Calculated properties

We ran ωB97M-V/SMD//B3LYP-D4 with no outer waters on aqueous [Pd(OH)(H2O)3]⁺ (square planar, singlet) and found that its Wiberg bond order of the Pd–hydroxide bond is 0.58, its min. Pd–O(aqua) Wiberg bond order (WBO) is 0.23 and its maximum palladium–water bond order (Wiberg) is 0.29.